First-principles data

## BaMgSnSb2 (space group Cmc2_1, no. 36)
r²SCAN+rVV10 results
imaginary part of the interband dielectric function at 0.5 eV: 0.70
imaginary part of the interband dielectric function at 0.75 eV: 4.2
imaginary part of the interband dielectric function at 1 eV: 21
imaginary part of the interband dielectric function at 1.25 eV: 31
imaginary part of the interband dielectric function at 1.5 eV: 18
imaginary part of the interband dielectric function at 2 eV: 17

## ZrPd8Sn2 (space group C2/m)
r2SCAN meta-GGA results
imaginary part of the interband dielectric function at 0.5 eV: 94
imaginary part of the interband dielectric function at 0.75 eV: 62
imaginary part of the interband dielectric function at 1 eV: 40
imaginary part of the interband dielectric function at 1.25 eV: 24
imaginary part of the interband dielectric function at 1.5 eV: 20
imaginary part of the interband dielectric function at 2 eV: 23

## Ba$_3$Cu$_2$Zn (space group P4/mmm)
r2SCAN meta-GGA results
mean net atomic charge of Ba from Bader analysis: 1.06 e
mean net atomic charge of Cu from Bader analysis: -1.08 e
mean net atomic charge of Zn from Bader analysis: -1.02 e

## CaLaAgTe$_3$ (space group P2$_1$/m)
r²SCAN+rVV10 results
m$_e$*: 0.42 mₑ

## ordered CaSe$_{0.5}$S$_{0.5}$ (space group P4/nmm)
r2SCAN meta-GGA results
energy offset between the first and second valence bands: 0.00 eV

## Cu2S (space group Pn-3m)
r2SCAN meta-GGA results
principal EFG component V$_{zz}$ at the Cu site: -10.8 ×10²¹ V/m²
Cu quadrupolar asymmetry parameter η$_Q$: 0.00
magnitude of C$_Q$(Cu): 57.3 MHz
highest Cu NQR frequency: 28.7 MHz
principal EFG component V$_{zz}$ at the S site: 0.00 ×10²¹ V/m²

## Ti$_6$IrGa (space group Pm$\bar{3}$)
r2SCAN meta-GGA results
L*: 81
CIELAB red-green coordinate a*: -2
CIELAB b* (+ yellow, − blue): 7
C*: 7

## C$_{19}$H$_{17}$NO$_2$ (space group P$\bar{1}$)
r²SCAN+rVV10 results
ΔH$_f$: -0.09 eV per atom